Task: estimate the transition-state theory on ωB97M-V//r2SCAN+rVV10 result for H2 adsorbed on amorphous HfO2 with 6.7 OH per nm², carrying the product of Ru(tmm)(CO)3 → Ru(tmm)(CO)2* + CO (1.19 nm² cell, gas at 10 Pa) (remark: not checked against measurements; one patch of a glass that a learned potential made).
Answer: lg θeq for molecular adsorption at 250 °C, with no reactions considered -7.0

Task: estimate the rev-vdW-DF2//r2SCAN+rVV10 result for the reaction Ru(EtCp)2 → C14H17Ru* + H* (by C-H scission, on the surface's metal atoms; Ru(EtCp)2 = bis(ethylcyclopentadienyl)ruthenium) at a full inhibitor layer of octylphosphonic acid (bound by OctPO3H2 → PC8H18O3* + ½ H2; 5.0 per nm²) on clean TiN(100) (1.78 nm² cell) (remark: not checked against measurements; from a constrained structure, not a true saddle; its electronic state is in doubt).
Answer: ΔE‡ (from the adsorbed state) 3.65 eV

Task: estimate the transition-state theory on r2SCAN+rVV10 result for the reaction O-H* + HfCl4 → O-HfCl3* + HCl at a full inhibitor layer of octylphosphonic acid (bound by OctPO3H2 + OH* → PC8H18O3* + H2O; 4.1 per nm²), less one molecule per cell, on amorphous SiO2 with 4.1 OH/nm² (1.45 nm² cell, gas at 10 Pa) (remark: not checked against measurements; from a constrained structure, not a true saddle; one patch of a glass that a learned potential made; the reference layer relaxed to a lower form; the slab has a lower form; the top may be a constrained point on the way into the layer; with estimated vibrations).
Answer: log10 of the net rate per site in s⁻¹ at 150 °C, ignoring competing reactions 2.0, log10 of the net rate per site in s⁻¹ at 250 °C, ignoring competing reactions 1.5 and log10 of the net rate per site in s⁻¹ at 350 °C, ignoring competing reactions 1.2

Task: estimate the transition-state theory on r2SCAN+rVV10 result for the reaction Hf(OtBu)4 → Hf(OtBu)3* + OtBu* (Hf(OtBu)4 = tetrakis(tert-butoxo)hafnium) at a full inhibitor layer of butanethiol (bound by BuSH → C4H9S* + ½ H2; 6.1 per nm²), less one molecule per cell, on clean (110) surface of tungsten (1.48 nm² cell, gas at 10 Pa) (remark: not checked against measurements; a surface atom is drawn up, over an unknown barrier; from a constrained structure, not a true saddle; the final products' energy is unknown; the reference layer relaxed to a lower form; with estimated vibrations).
Answer: log10 of the net rate per site in s⁻¹ at 150 °C, ignoring competing reactions -73.1, log10 of the net rate per site in s⁻¹ at 250 °C, ignoring competing reactions -60.5 and log10 of the net rate per site in s⁻¹ at 350 °C, ignoring competing reactions -51.9